SiH3(ads) on TaSi2(10-12) with Si termination and a precoverage of 11.8 Si/nm², 1.53 nm² surface supercell by rev-vdW-DF2 → q_ads (Bader) 0.16 e, change in surface work function after adsorption -0.23 eV, highest unscaled harmonic adsorbate frequency ω_max 2163 1/cm
HCOO on acac-precovered Ir(111) (1.9 acac/nm²), 1.61 nm² cell, acac: acetylacetonate by rev-vdW-DF2 → q_ads (Bader) -0.52 e, change in surface work function after adsorption -0.11 eV, highest unscaled harmonic adsorbate frequency ω_max 2946 1/cm
hexafluoroacetylacetone (enol) adsorbed on fluorinated bixbyite In2O3(111), with 3.4 bridging F per nm², molecular adsorbate, areal density 0.56 nm⁻² by r²SCAN+rVV10 (remark: at best metastable, as a reacted form is lower in r2SCAN+rVV10; a bond of the surface opens) → adsorbate net charge from Bader analysis -0.04 e, ΔE_vac on adsorption 0.24 eV
CF2 adsorption on GaN(10-10) bearing Ga–OH and N–H terminations, one per top atom, molecular adsorbate, areal density 1.01 nm⁻² by r²SCAN+rVV10 (remark: at best metastable, as a reacted form is lower in r2SCAN+rVV10; a bond of the surface opens) → adsorbate net charge from Bader analysis -0.20 e, ΔE_vac on adsorption 0.29 eV
Ni(CH2CHCH) adsorbed on Al-terminated NiAl(100) by rev-vdW-DF2 → q_ads (Bader) -2.43 e, ΔΦ upon adsorption (1 adsorbate per 1.0 nm²) -0.13 eV, highest unscaled harmonic adsorbate frequency ω_max 3035 1/cm
H2 on acac-precovered Ru(10-15) (2.4 acac/nm²), 1.69 nm² cell, acac: acetylacetonate by rev-vdW-DF2 (remark: it may split as it lands) → q_ads (Bader) 0.00 e, change in surface work function after adsorption 0.12 eV, highest unscaled harmonic adsorbate frequency ω_max 2546 1/cm
SiH3Cl adsorbed on Si-terminated PtSi(011) (axes b < a < c) precovered with 17.7 Pt per nm², 1.58 nm² cell by rev-vdW-DF2 (remark: an adsorbed state may be short-lived; it may split as it lands) → q_ads (Bader) 0.06 e, change in surface work function after adsorption -0.31 eV, highest unscaled harmonic adsorbate frequency ω_max 2185 1/cm
CO on fluorinated hexagonal-phase La2O3(0001) with F at a surface density of 15.0 nm⁻², molecular adsorbate, areal density 0.83 nm⁻² by r²SCAN+rVV10 (remark: one of several forms of this termination; the surface is metastable, as it has a lower form) → adsorbate net charge from Bader analysis 0.03 e, ΔE_vac on adsorption -0.24 eV
CH3CO adsorbed on Al/Cu-terminated η2-CuAl(001) (axes b < c < a) by rev-vdW-DF2 → q_ads (Bader) -1.03 e, ΔΦ upon adsorption (1 adsorbate per 1.23 nm²) -0.20 eV, highest unscaled harmonic adsorbate frequency ω_max 3029 1/cm
atomic O adsorbed on Rh(111) precovered with 6.0 P per nm², 1.01 nm² cell by rev-vdW-DF2 → q_ads (Bader) -1.30 e, change in surface work function after adsorption 0.53 eV, highest unscaled harmonic adsorbate frequency ω_max 967 1/cm
Sn(NMe2)4 adsorbed on hydroxylated β-Ga2O3(010), with 5.8 terminal OH and 5.8 bridging OH per nm², molecular adsorbate, areal density 0.73 nm⁻² by r²SCAN+rVV10 → adsorbate net charge from Bader analysis 0.13 e, ΔE_vac on adsorption -0.37 eV
GeH4 adsorbed on fluorinated anatase TiO2(101), with 5.2 terminal F and 5.2 bridging F per nm², coverage 0.86 per nm², intact by r²SCAN+rVV10 → adsorbate net charge from Bader analysis 0.03 e, ΔE_vac on adsorption -0.04 eV
H adatom on the Ni-terminated (100) facet of δ-Ni2Si, with lattice parameters b < a < c and 11.5 Si atoms per nm² preadsorbed, 1.05 nm² surface supercell by rev-vdW-DF2 (remark: the surface itself rearranges; the layer rearranges into a higher form than its reference, and a lower one may exist) → q_ads (Bader) -0.63 e, change in surface work function after adsorption 0.02 eV, highest unscaled harmonic adsorbate frequency ω_max 2052 1/cm
CH2CHCH on Al/Rh-terminated RhAl(110) with 4.0 preadsorbed Al(CH3) per nm², 1.01 nm² surface supercell by rev-vdW-DF2 → q_ads (Bader) -0.98 e, change in surface work function after adsorption -0.12 eV, highest unscaled harmonic adsorbate frequency ω_max 3011 1/cm
SiH3SiH2 adsorbed on Si-terminated NiSi2(111) precovered with 7.8 CO per nm², 1.15 nm² cell by rev-vdW-DF2 (remark: an adsorbed state may be short-lived; the layer has a lower arrangement that the search missed; the layer is metastable) → q_ads (Bader) 0.16 e, change in surface work function after adsorption -0.22 eV, highest unscaled harmonic adsorbate frequency ω_max 2183 1/cm
Si3H8/CoSi2(111) (Si termination, CO precoverage 3.6 nm⁻²), 1.12 nm² surface supercell by rev-vdW-DF2 → q_ads (Bader) 0.01 e, change in surface work function after adsorption -0.23 eV, highest unscaled harmonic adsorbate frequency ω_max 2168 1/cm